acetylacetone (enol) adsorbed on AlN(0001), with OH on three in four of the top Al atoms and H2O on the rest, coverage 1.00 per nm², intact by r²SCAN+rVV10 (remark: the slab has an unscreened polarization field; the surface is metastable, as it has a lower form) => net charge of the adsorbed species by Bader partitioning 0.01 e, vacuum level shift upon adsorption -0.42 eV